{"compound": "iridarsenite (IrAs2)", "method": "r²SCAN", "mean distance d_avg of the 6 nearest atoms from the Ir site [angstrom]": 2.475}